{"compound": "Ra2CeUO6", "space_group": "Fm-3m, no. 225", "method": "r2SCAN+U", "occupation n_5f per U atom": 2.6, "occupied U 5f band center relative to the valence band maximum [eV]": -3.37, "occupation n_2p per O atom": 4.8, "occupied O 2p band center relative to the valence band maximum [eV]": -4.63}
{"compound": "ZnO", "space_group": "P63mc", "method": "r²SCAN", "linear pressure coefficient of E_g [meV/GPa]": 9.6, "calculated bandgap volume deformation potential α_V [eV]": -1.45, "calculated direct-gap volume deformation potential a_V [eV]": -1.45, "bulk modulus of elasticity [GPa]": 150, "experiment": "ZnO (wurtzite, P63mc): pressure slope of the gap = 24.7 meV/GPa (6 K, A valence band), bulk modulus = 143 GPa"}
{"compound": "BaPaZnP3", "space_group": "P21/m, no. 11", "method": "r2SCAN+rVV10", "ΔE_f [eV/atom]": -1.09}
{"compound": "barium pyrovanadate", "space_group": "P-1, no. 2", "method": "r²SCAN", "Pugh's ratio B/G": 2.21, "longitudinal sound velocity [km s⁻¹]": 4.10, "transverse sound velocity [km s⁻¹]": 2.18, "average elastic wave velocity v_m [km s⁻¹]": 2.43, "T_D [K]": 285, "minimum lattice thermal conductivity [W m-1 K-1]": 0.73}
{"compound": "TiTa5C4", "space_group": "C2/m, no. 12", "method": "r²SCAN", "plasma frequency [eV]": 3.22, "root mean square (RMS) electron velocity on the Fermi surface [×10⁵ m/s]": 4.09, "ρλ [×10⁻¹⁶ Ω m²]": 21.4, "lowest Drude plasma frequency [eV]": 2.30, "max. plasma freq. [eV]": 3.85, "ρλ along the most favorable axis [×10⁻¹⁶ Ω m²]": 15.3}
{"compound": "Ba2MgIn4Sn3", "space_group": "P-4m2", "method": "r²SCAN", "shortest In–Sn bond length [angstrom]": 2.87, "shortest Mg–In bond length [angstrom]": 2.97, "shortest Ba–Mg bond length [angstrom]": 3.86}
{"compound": "LaCe2Pd4Ge2Si2", "space_group": "Immm, no. 71", "method": "r²SCAN", "magnetic moment per atom [Bohr magnetons per atom]": 0.00}
{"compound": "Y4SbPSe2", "space_group": "P2/m, no. 10", "method": "r2SCAN+rVV10", "mean atomic volume [A^3/atom]": 24.9}
{"compound": "CaSn4Se5", "space_group": "Immm, no. 71", "method": "r2SCAN shifted to the HSE06 gap+SOC", "refractive index n (λ → ∞)": 5.01, "electronic part of the relative permittivity (ε_el)": 25.1, "index of refraction at 589 nm": 4.81, "optical birefringence (λ → ∞)": 1.038, "birefringence at a wavelength of 589 nm": 0.426, "direct optical absorption onset E_onset at 1 μm⁻¹ [eV]": 0.37}
{"compound": "Ag6SeF5", "space_group": "C2/m, no. 12", "method": "r²SCAN", "ε″ (interband, 0.5 eV)": 4.6, "ε″ (interband, 0.75 eV)": 1.1, "ε″ (interband, 1 eV)": 2.3, "ε″ (interband, 1.25 eV)": 3.1, "ε″ (interband, 1.5 eV)": 3.1, "ε″ (interband, 2 eV)": 2.7}
{"compound": "C4H2N5NaO", "space_group": "P21/c, no. 14", "method": "r2SCAN+rVV10 shifted to the HSE06 gap", "refractive index n (λ → ∞)": 1.68, "electronic part of the relative permittivity (ε_el)": 2.84, "index of refraction at 589 nm": 1.72, "optical birefringence (λ → ∞)": 0.336, "birefringence at a wavelength of 589 nm": 0.368, "Abbe number (ν_d)": 24}
{"compound": "Rb3PuO4(OH)2·H2O", "space_group": "P21/c, no. 14", "method": "r2SCAN shifted to the HSE06 gap", "index of refraction at 589 nm approximately perpendicular to the bc-plane": 1.72, "refractive index at 589 nm for light polarized along b": 1.77, "refractive index at 3° from [001] at a wavelength of 589 nm": 1.85}
{"compound": "SrYPt2", "space_group": "P4/mmm, no. 123", "method": "r²SCAN", "partial DOS of Sr 4d states at E_F per eV and Sr atom": 0.44, "partial DOS of Y 4d states at E_F per eV and Y atom": 0.60, "partial DOS of Pt 5d states at E_F per eV and Pt atom": 0.13}
{"compound": "C10H18N2O7Zn", "space_group": "P-1, no. 2", "method": "r2SCAN+rVV10", "occupation n_2p per N atom": 4.1, "occupied N 2p band center relative to the valence band maximum [eV]": -4.76, "occupation n_1s per H atom": 0.5, "occupied H 1s band center relative to the valence band maximum [eV]": -5.54, "occupation n_3d per Zn atom": 9.9, "occupied Zn 3d band center relative to the valence band maximum [eV]": -4.03}
{"compound": "Ba3Pt2InO9", "space_group": "P63/mmc, no. 194", "method": "r²SCAN", "partial DOS of Ba 5d states at E_F per eV and Ba atom": 0.077, "partial DOS of Pt 5d states at E_F per eV and Pt atom": 1.41, "partial DOS of In 5s states at E_F per eV and In atom": 0.002, "partial DOS of In 5p states at E_F per eV and In atom": 0.013, "partial DOS of O 2p states at E_F per eV and O atom": 0.50}
{"compound": "Pd4CuTe", "space_group": "Cmcm", "method": "r²SCAN", "partial DOS of Pd 4d states at E_F per eV and Pd atom": 0.53, "partial DOS of Cu 3d states at E_F per eV and Cu atom": 0.23, "partial DOS of Te 5s states at E_F per eV and Te atom": 0.067, "partial DOS of Te 5p states at E_F per eV and Te atom": 0.85}